Simulation summary

1. MnP-type nickel germanide, Pt at infinite dilution: DFT (r2SCAN) (remark: it replaces Ni) dissolution energy at saturation 0.12 eV, volume difference relative to the pure host 6.5 Å³ per solute atom